Calculated properties

Task: estimate the PBEsol result for trigonal NiCuAl (P3m1).
Answer: length of lattice vector a 2.651 angstrom, unit cell dimension c 5.972 angstrom, density ρ 6.820 g/cm³, mean nearest-neighbor separation 2.462 angstrom and separation of the closest pair of atoms 2.435 angstrom

Task: estimate the PBE result for a S-on-N substitution (site 2 of 2) in monoclinic Hf5C2N3 (C2/m) (1 in 9).
Answer: length of lattice vector a 5.686 angstrom, lattice constant b 3.281 angstrom, unit cell dimension c 13.53 angstrom, average distance from the dopant site to its 6 nearest neighbors 2.509 angstrom and ΔV/V (per-atom volumes) 3.116 %

Q: What does LDA give for trigonal ordered Mg0.25Zn0.75O (P3m1)?
A: The length of lattice vector a is 3.213 angstrom, the unit cell dimension c is 10.25 angstrom, the density ρ is 5.155 g/cm³, the mean nearest-neighbor separation is 1.950 angstrom and the separation of the closest pair of atoms is 1.941 angstrom.

Q: What does PBEsol give for Si substituting for Al (site 1 of 3) in Ti2Al5 (R-3m) (5% Si)?
A: The length of lattice vector a is 2.879 angstrom, the unit cell dimension c is 47.66 angstrom, the average distance from the dopant site to its 12 nearest neighbors is 2.836 angstrom and the ΔV/V (per-atom volumes) is -0.753 %.

Task: estimate the PBE result for a Cd-on-In substitution in rhombohedral InGaAl2O6 (R3) (1 in 4).
Answer: length of lattice vector a 5.061 angstrom, unit cell dimension c 13.76 angstrom, average distance from the dopant site to its 6 nearest neighbors 2.273 angstrom and ΔV/V (per-atom volumes) 0.456 %

Q: What does PBE give for cubic Al16GeP15 (I-43m)?
A: The length of lattice vector a is 11.06 angstrom.

Task: estimate the PBE result for P substituting for Te (site 3 of 6) in Hg6ZnSeTe6 (R3m) (5.56% P).
Answer: length of lattice vector a 4.575 angstrom, average distance from the dopant site to its 4 nearest neighbors 2.440 angstrom and ΔV/V (per-atom volumes) -1.921 %

Task: estimate the PBE+D3(BJ) result for trigonal ordered InSe0.5S0.5 (P-3m1).
Answer: length of lattice vector a 3.953 angstrom, unit cell dimension c 16.41 angstrom, density ρ 5.095 g/cm³, mean nearest-neighbor separation 2.595 angstrom and mean interlayer distance 8.207 angstrom

Q: What does LDA give for tetragonal TiReFeCo (P4mm)?
A: The length of lattice vector a is 2.944 angstrom and the unit cell dimension c is 5.651 angstrom.

Task: estimate the PBEsol result for a two-dimensional (2D) nanosheet of ZrTiSnSe6.
Answer: length of lattice vector a 3.692 angstrom, lattice constant b 19.35 angstrom and thickness t measured between outermost atomic centres 3.357 angstrom

Q: What does rVV10 give for monoclinic WMoTeSe3 (Cm)?
A: The length of lattice vector a is 27.67 angstrom, the lattice constant b is 3.414 angstrom and the unit cell dimension c is 5.902 angstrom.

Task: estimate the PBEsol result for rhombohedral CoCuSi4 (R-3m).
Answer: length of lattice vector a 3.855 angstrom and unit cell dimension c 18.81 angstrom

Task: estimate the PBE result for Hf substituting for Sn in cubic SrSnO3 (Pm-3m) (1 in 8).
Answer: length of lattice vector a 4.113 angstrom, average distance from the dopant site to its 6 nearest neighbors 2.065 angstrom and ΔV/V (per-atom volumes) 0.360 %

Q: What does PBE+D3(BJ) give for a P-on-O substitution (next to 3 W) in hexagonal WVO4 (P-6m2) (1 in 16)?
A: The length of lattice vector a is 2.818 angstrom, the unit cell dimension c is 9.916 angstrom, the average distance from the dopant site to its 3 nearest neighbors is 2.399 angstrom and the ΔV/V (per-atom volumes) is 3.297 %.

Task: estimate the PBE result for a Zn-on-Al substitution in rhombohedral In2GaAlO6 (R3) (1 in 4).
Answer: length of lattice vector a 5.292 angstrom, unit cell dimension c 13.95 angstrom, average distance from the dopant site to its 6 nearest neighbors 2.123 angstrom and ΔV/V (per-atom volumes) 2.133 %

Q: What does PBE give for a Ga-on-Ge substitution in rhombohedral GeCSi6 (R3) (1 in 4)?
A: The length of lattice vector a is 8.933 angstrom, the unit cell dimension c is 5.558 angstrom, the average distance from the dopant site to its 4 nearest neighbors is 2.305 angstrom and the ΔV/V (per-atom volumes) is -0.236 %.